DFT results

compound, case, functional, remark, "O K-edge XANES onset shift (same atom, with defect minus without) [eV]", O K-edge XAS centroid shift vs. the same atom in the defect-free structure [eV]
a-InGaZnO4, "O atom (neighbours Zn at 2.06 Å (which has 4 O), In at 2.11 Å (5 O), In at 2.15 Å (5 O), In at 2.24 Å (6 O); 2.32 Å from the defect) at an O vacancy (charge +2; the missing O was bonded to 2 In, 1 Ga and 1 Zn; nearest metals In at 2.3 Å, In at 2.3 Å, Zn at 2.5 Å, Ga at 2.9 Å and Ga at 3.2 Å)", r2SCAN with a full core hole, such values missed their lab check; a learned potential made the glass, -0.19, -0.36